crystal, system, method, remark, lattice constant along the armchair direction [Å], zigzag lattice parameter azz [Å], geometric thickness (between the outermost planes of atomic centers) [Å], polar shift of the metal sublattice along the armchair direction [Å], 2D polarisation P∥ parallel to the layer [pC/m], ΔV (vacuum above minus vacuum below) [V]
SnS-type SnGeSSe monolayer with an upper Ge–S sublayer and a lower Sn–Se sublayer, structural relaxation initialized in a polar state, DFT-PBEsol, not checked against measurements, 4.337, 3.935, 2.65, 0.378, 321, -0.408